Calculated properties

CaPd<sub>2</sub>Ge<sub>2</sub> (P4/nmm, No. 129); r2SCAN meta-GGA; heat of formation -0.7 eV per atom